Computed values

formula	symmetry	system	theory	remark	result
NiPtFe2	P4/mmm	3 + 3 superlattice	PBE	doubtful	mean density of states in a window of roughly ±0.4 eV centred on EF 0.841 states/eV per atom; spin polarization near the Fermi level -51.56 %
HfZr3C2N2	Pmm2	2 + 2 superlattice	BLYP	-	mean density of states in a window of roughly ±0.4 eV centred on EF 0.208 states/eV per atom
ZrHfCN	P3m1	superlattice with 1/1 periodicity	LDA	-	mean density of states in a window of roughly ±0.4 eV centred on EF 0.317 states/eV per atom
TaC	P63mc	-	WC	-	mean density of states in a window of roughly ±0.4 eV centred on EF 0.351 states/eV per atom
TiMoSi2	P-6m2	-	WC	-	mean density of states in a window of roughly ±0.4 eV centred on EF 0.565 states/eV per atom
SnNiCu2	Cmcm	-	r2SCAN	-	mean density of states in a window of roughly ±0.4 eV centred on EF 0.430 states/eV per atom
AlGa2BN2As2	Pc	superlattice with 2/2 periodicity	r2SCAN	-	mean density of states in a window of roughly ±0.4 eV centred on EF 0.055 states/eV per atom
hcp Ir	P63/mmc	-	PBEsol	doubtful	mean density of states in a window of roughly ±0.4 eV centred on EF 1.187 states/eV per atom
SnPbGeSi	Pmm2	3 + 3 superlattice	PBE	doubtful: the k-mesh, or the interpolation on it, may be too coarse	mean density of states in a window of roughly ±0.4 eV centred on EF 0.094 states/eV per atom
LaThZn4	Pmma	2 + 2 superlattice	r2SCAN	-	mean density of states in a window of roughly ±0.4 eV centred on EF 0.874 states/eV per atom
MoN	P63/mmc	-	PBEsol	-	mean density of states in a window of roughly ±0.4 eV centred on EF 0.400 states/eV per atom
InAuB2C2	P-3m1	-	rVV10	-	mean density of states in a window of roughly ±0.4 eV centred on EF 0.341 states/eV per atom
ScLi	P4/mmm	superlattice with 3/3 periodicity	LDA (VWN)	-	mean density of states in a window of roughly ±0.4 eV centred on EF 1.249 states/eV per atom
PdPtFe2	Pmmm	-	PBE	-	mean density of states in a window of roughly ±0.4 eV centred on EF 0.736 states/eV per atom; spin polarization near the Fermi level -46.55 %; largest atomic spin magnetic moment 2.878 μB
PtNiPd2Ge4	Pm	superlattice with 1/1 periodicity	r2SCAN	-	mean density of states in a window of roughly ±0.4 eV centred on EF 0.275 states/eV per atom
W2ReMoSe8	P-6m2	2 + 2 superlattice	PBE	-	mean density of states in a window of roughly ±0.4 eV centred on EF 0.257 states/eV per atom; spin polarization near the Fermi level 13.23 %; largest atomic spin magnetic moment 0.298 μB
Pd2Fe2CoPtNi2	Pmmm	2 + 2 superlattice	PBE	-	mean density of states in a window of roughly ±0.4 eV centred on EF 0.890 states/eV per atom; spin polarization near the Fermi level -57.24 %; largest atomic spin magnetic moment 3.137 μB
In2Au3Ag3	P-6m2	-	r2SCAN+D3(BJ)	doubtful: the average over energy may be far from the value at the Fermi level itself, and can even change the other way	mean density of states in a window of roughly ±0.4 eV centred on EF 0.302 states/eV per atom
Sn4Cu2AuPd	Pmm2	superlattice with 2/2 periodicity	PBEsol	-	mean density of states in a window of roughly ±0.4 eV centred on EF 0.361 states/eV per atom
Pb4GeCSn2	P3m1	superlattice with 1/1 periodicity	revPBE	-	mean density of states in a window of roughly ±0.4 eV centred on EF 0.432 states/eV per atom
Ag2AlTa	Pccm	superlattice with 2/2 periodicity	PBEsol	-	mean density of states in a window of roughly ±0.4 eV centred on EF 0.507 states/eV per atom
NiCuAl2	P4/mmm	-	PW91	-	mean density of states in a window of roughly ±0.4 eV centred on EF 0.240 states/eV per atom
Hf4CN3	C2/m	-	PBEsol	-	mean density of states in a window of roughly ±0.4 eV centred on EF 0.259 states/eV per atom
Ta2MoWN4	P-6m2	2 + 2 superlattice	LDA	-	mean density of states in a window of roughly ±0.4 eV centred on EF 0.399 states/eV per atom
TaWS2Se2	Pm	-	rev-vdW-DF2	-	mean density of states in a window of roughly ±0.4 eV centred on EF 0.420 states/eV per atom
IrGaRe6	P4/mmm	superlattice with 1/1 periodicity	PBEsol	-	mean density of states in a window of roughly ±0.4 eV centred on EF 0.968 states/eV per atom
VTa2TiC2	Pm	-	r2SCAN	-	mean density of states in a window of roughly ±0.4 eV centred on EF 0.417 states/eV per atom
PtPdTe2Se2	P2/m	1 + 1 superlattice	PBE	-	mean density of states in a window of roughly ±0.4 eV centred on EF 0.416 states/eV per atom
NiFeMn	I4mm	-	rVV10	not the ground state; doubtful: the run may have ended in a false, metastable or unconverged electronic or spin state	mean density of states in a window of roughly ±0.4 eV centred on EF 1.466 states/eV per atom; spin polarization near the Fermi level 25.10 %; largest atomic spin magnetic moment 2.153 μB
PdNiGeSi	Pm	-	r2SCAN	-	mean density of states in a window of roughly ±0.4 eV centred on EF 0.263 states/eV per atom
Ni2CoFeMn	Pc	superlattice with 2/2 periodicity	PBE	-	mean density of states in a window of roughly ±0.4 eV centred on EF 1.260 states/eV per atom; spin polarization near the Fermi level -29.62 %; largest atomic spin magnetic moment 3.122 μB
fcc Pt	-	-	PW91	-	mean density of states in a window of roughly ±0.4 eV centred on EF 1.551 states/eV per atom